Simulation summary

beta-Ga2O3 [C2/m], Ir on Ga's site, octahedral Ga site, neutral, 1e20 defects/cm³, 300 K, relaxation-time approximation
functional: r2SCAN + T-matrix and Boltzmann transport
remark: this method missed its lab check
cut-off frequency below which phonon modes account for 50% of the lattice heat conduction: 2.2 THz
phonon MFP at 50% thermal conductivity accumulation: 76 nm

Nb-doped MgZnO2 (Pmc2₁), 12.5% Nb_Zn, 2.6×10²¹ cm⁻³, long-range-ordered alloy, q = 0 dopant with periodic images, r2SCAN lattice of the undoped host, site point group m, no SOC
functional: TASK on r2SCAN geometries
remark: not checked against measurements; the host is distorted throughout the cell; another form is close in energy, and other methods may prefer it
mean energy of the second-lowest majority-spin Nb d level in the conduction band above the valence band edge: 5.65 eV
E_min − E_VBM of the second-lowest majority-spin Nb d level in the conduction band: 5.31 eV
top of the second-lowest majority-spin Nb d level in the conduction band above the valence band edge: 6.03 eV
occupation of the second-lowest resonant Nb d level in the conduction band, spin-majority channel: 0.0 %
Nb site projection of the second-lowest spin-majority Nb d-derived conduction-band state: 61 %

4H-SiC (space group P6₃mc) with 1.56% of the Si atoms replaced by V (7.6×10²⁰ cm⁻³), neutral impurity under periodic boundary conditions, cubic-like (k) site surrounded by 4 C, site-symmetry group m (C_s), cell held at the undoped r2SCAN lattice, without spin-orbit coupling
functional: r²SCAN
remark: not checked against measurements; another form is close in energy, and other methods may prefer it
shift on doping of the fourth-lowest level into which the conduction band edge splits (majority spin): 0.063 eV
spectral weight of the fourth-lowest level into which the conduction band edge splits (majority spin): 33 %

CF4 on an isolated monolayer of WSe2, molecular adsorption, coverage 0.66 nm⁻²
functional: r2SCAN+rVV10
remark: not checked against measurements
adsorption energy (negative if bound): -0.18 eV

Si–O bond cleavage by aqueous F⁻ in the low-k organosilicate cluster model Si(CH3)(OH)2-OSiH3, 6 additional explicit water molecules, 1 M etchant, associative mechanism
functional: ωB97M-V/C-PCM//B3LYP-D4
remark: this method missed its lab check
ΔG_RC relative to isolated reactants (T = 25 °C): 3.4 kJ mol⁻¹
G(TS1) − G(separated reactants) for Si–F formation at 25 °C: 41.6 kJ mol⁻¹
ΔG(INT) vs. separated reactants (adduct, 25 °C): 32.5 kJ mol⁻¹
free energy of the second transition state (Si–O bond breaking) relative to the isolated reactants at 25 °C: 54.7 kJ mol⁻¹
free energy of the product complex with respect to the isolated reactants at 25 °C: 17.0 kJ mol⁻¹

unmodified iridium (111), ordered monolayer of the carboxylic acid C3H6O2 (R-COOH → RCOO* + ½ H2, R = ethyl), 1-molecule cell, 5.24 molecules/nm²
functional: r2SCAN+rVV10 on rev-vdW-DF2 geometries
remark: not checked against measurements; a thicker slab probably binds a little more strongly
grafting energy per molecule from the vapour onto the ungrafted surface (favourable when negative): -1.15 eV

sapphire (alumina), Cd_Al, charge 0, spin 1/2, about C1 symmetry, nucleus: O with 3 Al at 1.83 to 1.97 Å and 1 Cd at 2.03 Å, 4.11 Å from the atom with the most spin
functional: r2SCAN on HSE06 geometries
¹⁷O quadrupole coupling constant: -4.09 MHz
Voronoi spin population of the atom: 0.209 electrons

the product complex of the gas-phase protolysis HfH2(CH3O)2 + H2 → HfH3(CH3O) + CH3OH, singlet
functional: r2SCAN-D4//ωB97X-D3(BJ)
remark: not checked against measurements
H − H(separated reactants) at 298 K: 116.9 kJ mol⁻¹